With DFT-PBEsol, we obtain for the (110) surface of In2AlAs3 in Cmc21 (4.1 Å film) a surface energy σ of 0.50 J/m^2.
With DFT-r2SCAN, we obtain for Zr7TaC4 in P3m1 an atomic volume of 16.9 A^3/atom.
Calculations on a Ge-for-O substitution (Ge_O) (site 3 of 4) in TaVO5 in Pnma (1/20 substitution) with DD-RSH-CAM (remark: doubtful: differences from other cells or methods may come from unequal k-meshes, smearings or other settings) yield a largest on-site spin moment of 1.607 μB.
With DFT-HSE06, we obtain for the (110) surface of ZrTi2V2N5 in I4/mmm (8.5 Å film) a work function Φ of 2.77 eV.
With DFT-HSE06, we obtain for a Pb-for-Si substitution (PbSi) (4-fold site) in benitoite-type BaSi4O9 (1/8 substitution) a ΔE_sub of 7.89 eV.
Calculations on a Si-for-Ga substitution (SiGa) (site 1 of 2) in Ga2Al4P3As3 in P3m1 (1/8 substitution) with DFT-PBEsol (remark: doubtful) yield a computed largest energy gap near the Fermi level of 0.643 eV.
With PBEsol+D3, we obtain for a two-dimensional (2D) nanosheet of LaH2Cl in R-3m (1 layer thick) an ionization potential of 5.87 eV.
Calculations on a (100)-oriented surface of TiPt3 in I4/mmm (3.9-Å-thick slab) with HISS (remark: doubtful: it includes the strain energy of another functional's geometry) yield a surface energy σ of 2.40 J/m^2.
Calculations on a (110)-oriented surface of Ni4Si in I4/m (3.8-Å-thick slab) with r2SCAN+rVV10 (remark: doubtful: the average over energy may be far from the value at the Fermi level itself, and can even change the other way) yield an electronic DOS in a window of about ±0.2 eV centered on the Fermi energy of 1.909 states/eV per atom.
Calculations on Be4Sn4P6BiSb in P1 with HSE03 (remark: doubtful: it includes the strain energy of another functional's geometry) yield a ΔE_mix vs. C2 Be2Sn2P3Sb and C2 Be2Sn2P3Bi of 0.552 meV atom⁻¹.
With DFT-PBEsol, we obtain for a (110)-oriented surface of WIr in P4/mmm (11.7-Å-thick slab) a work function Φ of 4.82 eV.
Calculations on a neutral N vacancy defect (VN) in Zr6C3N2 in C2/m (supercell size: 33 atoms) with r2SCAN+SOC yield an electronic DOS in a window of about ±0.4 eV centered on the Fermi energy of 0.296 states/eV per atom.
With rev-vdW-DF2, we obtain for a neutral Hf vacancy defect (VHf) in Hf2RuGe2 in P4/mbm (30-atom supercell, elemental reference states) (remark: doubtful: it includes the strain energy of another functional's geometry) a ΔEf of 2.59 eV.
Calculations on ordered CdS0.875Se0.125 in Pmm2 with mBEEF yield a computed largest energy gap near the Fermi level of 1.707 eV and a computed occupied-unoccupied gap of 1.707 eV.
With r2SCAN+rVV10, we obtain for Tl2MnGeCl6 in R-3 (remark: not the ground state) a largest on-site spin moment of 4.521 μB.
With DFT (LDA), we obtain for NiB (nickel monoboride) in I41/amd an electronic DOS in a window of about ±0.2 eV centered on the Fermi energy of 0.580 states/eV per atom.
Calculations on TiMnRuAl in F-43m with PET-OMat-S (machine-learned potential) yield an atomic volume of 13.7 A^3/atom.
With DFT-PBEsol, we obtain for Ir4YBiO12 in C2/m (remark: doubtful) a Hill shear modulus of 53.57 GPa, an E_Hill of 143.1 GPa, a largest normal-mode wavenumber at the simulation cell's Brillouin-zone center of 646.9 cm^-1, a ΔE_mix vs. P-31m Ir2BiO6 and P-31m Ir2YO6 of -2.846 meV atom⁻¹, a Poisson's ratio νH in the Hill approximation of 0.336 and a vL (polycrystal) of 4.806 km/s.
Calculations on a Sn-for-Al substitution (SnAl) in La4AgZn2Al in R-3m (1/4 substitution) with DFT (LDA) (remark: doubtful: it includes the strain energy of another functional's geometry) yield a ΔE_sub of -0.77 eV.
With DFT-r2SCAN, we obtain for Hf3ZrSe4H8 in R3m an atomic volume of 12.1 A^3/atom.
Calculations on a neutral In-on-Au antisite in Ni2AuIn in P4/mmm (32-atom cell) with DFT-r2SCAN (remark: doubtful: the average over energy may be far from the value at the Fermi level itself, and can even change the other way) yield an electronic DOS in a window of about ±0.4 eV centered on the Fermi energy of 0.431 states/eV per atom.
With DFT-HSE06, we obtain for ordered Ta0.8Nb0.2 in I4/m an electronic DOS in a window of about ±0.4 eV centered on the Fermi energy of 1.090 states/eV per atom.
With DFT-r2SCAN, we obtain for a neutral Cu vacancy defect (VCu) (next to 10 Cu and 2 Si) in Cu7Si in Fm-3m (32-atom supercell, Si-rich conditions) a ΔEf of 0.93 eV.
With DFT-PBEsol, we obtain for the (110) surface of NbCu2Zn3 in P4/mmm (6.0 Å film) a work function Φ of 4.53 eV.
Calculations on a Sn-for-Ge substitution (SnGe) (site 1 of 2) in La8Ge5Te in I-4 (1/10 substitution) with DFT-r2SCAN yield an electronic DOS in a window of about ±0.4 eV centered on the Fermi energy of 0.697 states/eV per atom.
Calculations on a (110)-oriented surface of chalcopyrite AISe (8.6-Å-thick slab) with DFT-PBEsol yield a computed Eg^dir of 1.057 eV. Experimentally, bulk AgInSe2 (I-42d) has a band gap of 1.18 eV.
With DFT-r2SCAN, we obtain for a neutral Se-on-Sn antisite (site 3 of 3) in CdSn5Se6 in C2/m (36-atom cell, from the pure elements) a ΔEf of 1.00 eV.
Calculations on an In-for-Cd substitution (InCd) (site 1 of 3) in MgCd3Hg2Te6 in P3m1 (1/9 substitution) with DFT-r2SCAN yield a computed largest energy gap near the Fermi level of 0.326 eV and a computed occupied-unoccupied gap of 0.000 eV.
Calculations on CuMnNiGeO6 in R3 with optPBE-vdW (remark: not the ground state; doubtful: it includes the strain energy of another functional's geometry) yield a ΔE_mix vs. R3 CuNi2GeO6 and R3 CuMn2GeO6 of -28.11 meV atom⁻¹.
With HSEsol, we obtain for a (10-10)-oriented surface of ZrCuAl in P-62m (5.7-Å-thick slab) a work function Φ of 3.45 eV.
Calculations on CoGa2 in I4/mmm with DFT-HSE06 yield a computed Eg of 0.00 eV.
Calculations on a (001)-oriented surface of CaBiO2Cl in P21/m (14.9-Å-thick slab) with DFT-HSE06 yield an electron affinity of 0.84 eV.